Computed values

We ran r²SCAN on monoclinic GeSn2Zr3 (space group Cm, no. 8) and found that its average distance from the Zr site to its 4 nearest neighbors is 2.892 Å. We ran PBEsol on monoclinic HfO7Y2Zr (space group Cm, no. 8) and found that its average distance from the Zr site to its 4 nearest neighbors is 1.978 Å. We ran PBE on Li5ZrP3 (space group C2/c) and found that its average distance from the Zr site to its 4 nearest neighbors is 2.523 Å. When monoclinic N4Si2Zr (space group P21/m, no. 11) is calculated with r²SCAN, the average distance from the Zr site to its 4 nearest neighbors is 2.057 Å. When monoclinic O6Si2Zr (space group C2, no. 5) is calculated with PBEsol, the average distance from the Zr site to its 4 nearest neighbors is 1.943 Å. We ran PBEsol on monoclinic GeO12Si4Zr (space group C2, no. 5) and found that its average distance from the Zr site to its 4 nearest neighbors is 1.950 Å. We ran PBE on monoclinic Ge4Si3Zr (space group Pm, no. 6) and found that its average distance from the Zr site to its 4 nearest neighbors is 2.807 Å. We ran PBE on monoclinic O4SnZr (space group P21, no. 4) and found that its average distance from the Zr site to its 4 nearest neighbors is 1.956 Å. When monoclinic N2OSiZr (space group Cm, no. 8) is calculated with PBE, the average distance from the Zr site to its 4 nearest neighbors is 2.075 Å. We ran PBE+D3(BJ) on orthorhombic ordered Zr0.5Ti0.5NCl (space group Pmm2, no. 25) (remark: doubtful) and found that its average distance from the Zr site to its 4 nearest neighbors is 2.113 Å. When monoclinic HNaO5Zr2 (space group Cm, no. 8) is calculated with r2SCAN+D3(BJ), the average distance from the Zr site to its 4 nearest neighbors is 2.043 Å. When ZrSiO4 (space group C2) is calculated with PBE, the average distance from the Zr site to its 4 nearest neighbors is 1.963 Å.